* Y2Cr2C3 [C2/m], (010) surface, 5.0 Å film: r²SCAN E_surf 2.19 J/m^2
* tetragonal Ti2CoZn [No. 123], (110)-oriented surface, 10.6 Å thick: SOGGA (remark: doubtful: it includes the strain energy of another functional's geometry) E_surf 2.11 J/m^2
* hexagonal Y3Pd2Sn3 [No. 189], (10-10)-oriented surface, 13.1 Å thick: HSE (remark: doubtful: it includes the strain energy of another functional's geometry) E_surf 1.32 J/m^2
* tetragonal Sr4Ag [No. 87], (001)-oriented surface, 6.0 Å thick: r²SCAN E_surf 0.50 J/m^2
* CaBi2O4 [C2/m], (001) surface, 12.2 Å film: MACE-MPA-0+D3(BJ) (machine-learned potential) E_surf 0.43 J/m^2
* rhombohedral Ca4Au2Ge [No. 166], (10-11)-oriented surface, 4.3 Å thick: GGA-PBEsol E_surf 0.76 J/m^2
* tetragonal Hf3Mn2Ir [No. 123], (101)-oriented surface, 12.0 Å thick: LDA (remark: doubtful: it includes the strain energy of another functional's geometry) E_surf 2.96 J/m^2
* monoclinic Ti8C2N [No. 12], (001)-oriented surface, 4.5 Å thick: MACE-MPA-0 (machine-learned potential) E_surf 1.77 J/m^2
* rhombohedral InAu3Sn3 [No. 148], (10-11)-oriented surface, 13.1 Å thick: r²SCAN E_surf 0.36 J/m^2
* orthorhombic ZrPdSn [No. 62], (010)-oriented surface, 4.5 Å thick: MACE-MPA-0 (machine-learned potential) (remark: doubtful) E_surf 1.19 J/m^2
* MgZrNi2Bi2 [I-42d], (110) surface, 8.7 Å film: GGA-PBEsol E_surf 1.29 J/m^2
* orthorhombic ScNiSi3 [No. 65], (100)-oriented surface, 7.6 Å thick: vdW-DF-cx (remark: doubtful: it includes the strain energy of another functional's geometry) E_surf 1.84 J/m^2
* tetragonal Rh4Ni3Ge [No. 139], (100)-oriented surface, 5.7 Å thick: r²SCAN (remark: doubtful) E_surf 2.08 J/m^2
* V3Cr2Ru [P4/mmm], (101) surface, 11.0 Å film: PET-OMat-S (machine-learned potential) E_surf 3.07 J/m^2
* scheelite-type lithium scandium tetrafluoride, (001)-oriented surface, 12.5 Å thick: r²SCAN E_surf 0.54 J/m^2
* NaYTl2Cl6 [R-3], (11-20) surface, 3.8 Å film: SOGGA (remark: doubtful: it includes the strain energy of another functional's geometry) E_surf 0.30 J/m^2
* Ta2WMo6 [C2/m], (001) surface, 9.8 Å film: r²SCAN E_surf 3.37 J/m^2
* Fe3Pt2Pd [P4/mmm], (101) surface, 10.4 Å film: GGA-PBEsol E_surf 2.39 J/m^2
* orthorhombic In4GeS3 [No. 59], (100)-oriented surface, 8.3 Å thick: r2SCAN+SOC (remark: doubtful: it includes the strain energy of another functional's geometry) E_surf 0.37 J/m^2
* Ba2PtGa [R3m], (11-20) surface, 6.7 Å film: PET-OMAD-S (machine-learned potential) E_surf 0.46 J/m^2
* tetragonal ZrTi2In5 [No. 139], (100)-oriented surface, 8.5 Å thick: GGA-PBEsol E_surf 1.32 J/m^2
* cubic OsAl [No. 221], (110)-oriented surface, 10.6 Å thick: HSEsol (remark: doubtful: it includes the strain energy of another functional's geometry) E_surf 2.91 J/m^2
* FrZnI3 [Cmc21], (010) surface, 14.7 Å film: PET-MAD-S 1.6 (machine-learned potential) E_surf 0.10 J/m^2
* Hf3Co2Zn3 [P-62m], (10-10) surface, 11.6 Å film: HSE (remark: doubtful: it includes the strain energy of another functional's geometry) E_surf 2.32 J/m^2